DFT results

Si: silicon with 1 As added and 3 Si removed, in charge state −1, structure 69b827
functional: PBEsol
E_rel (start = 0): -0.28 eV